DFT results

Crystal  Case  Method  Remark  Result
shorted FeCAP made of (001)-oriented Pca21 Hf0.5Zr0.5O2 and Mo(110) electrodes  8 cation planes thick, ordered alloy, bcc Mo strained to fit the film, abrupt single-domain model, polarization counted from cubic fluorite, with Ti in place of all the outermost cations at its top interface, polarized away from the top interface  TASK on r2SCAN+rVV10 geometries  not checked against measurements  out-of-plane electric field in the film (negative if it opposes the polarization) 1.3 MV/cm
shorted FeCAP made of (001)-oriented Pca21 HfO2 and Hf(0001) electrodes  8 cation planes thick, hcp Hf strained to fit the film, abrupt single-domain model, polarization counted from cubic fluorite  RPBE on r2SCAN+rVV10 geometries  not checked against measurements; the electrode is strained by up to 5.6%  out-of-plane electric field in the film (negative if it opposes the polarization) 2.4 MV/cm
short-circuited W(110)/Hf0.5Zr0.5O2(100)/W(110) capacitor with a tetragonal (P42/nmc) film  8 cation planes thick, ordered alloy, clamped to the polar phase's lattice, pseudocubic indices, fourfold axis in the plane along the polar phase's long axis, bcc W strained to fit the film, abrupt single-domain model  r2SCAN+rVV10  not checked against measurements  out-of-plane electric field in the film (magnitude) 0.1 MV/cm
a shorted capacitor of polar (Pca21) HfO2 (001) between Ru(0001) electrodes  8 cation planes thick, hcp Ru strained to fit the film, abrupt single-domain model, polarization counted from cubic fluorite  r2SCAN+rVV10  not checked against measurements; the electrode is strained by up to 6.4%  out-of-plane electric field in the film (negative if it opposes the polarization) 1.3 MV/cm
a shorted capacitor of polar (Pca21) Hf0.5Zr0.5O2 (001) between RuAl(110) electrodes  8 cation planes thick, ordered alloy, CsCl-type RuAl strained to fit the film, abrupt single-domain model, polarization counted from cubic fluorite  r2SCAN+rVV10  not checked against measurements  out-of-plane electric field in the film (negative if it opposes the polarization) -0.8 MV/cm
FE HfO2(111) (Pca2_1) between Si-terminated NiSi2(111) plates with no voltage across them  6 cation planes thick, fluorite-type NiSi2 strained to fit the film, abrupt single-domain model, polarization counted from cubic fluorite  RPBE on r2SCAN+rVV10 geometries  not checked against measurements; the electrode is strained by up to 6.5%  out-of-plane electric field in the film (negative if it opposes the polarization) 3.0 MV/cm
a shorted capacitor of polar (Pca21) ZrO2 (001) between IrAl(110) electrodes  8 cation planes thick, CsCl-type IrAl strained to fit the film, abrupt single-domain model, polarization counted from cubic fluorite  PBEsol on r2SCAN+rVV10 geometries  not checked against measurements; sensitive to the k-mesh  out-of-plane electric field in the film (negative if it opposes the polarization) 0.6 MV/cm
shorted FeCAP made of (111)-oriented Pca21 Hf0.5Zr0.5O2 and Ru(0001) electrodes  6 cation planes thick, ordered alloy, hcp Ru strained to fit the film, abrupt single-domain model, polarization counted from cubic fluorite, with 1/2 N added for each outermost cation at its top interface, polarized toward the top interface  TASK on r2SCAN+rVV10 geometries  not checked against measurements  out-of-plane electric field in the film (negative if it opposes the polarization) 2.2 MV/cm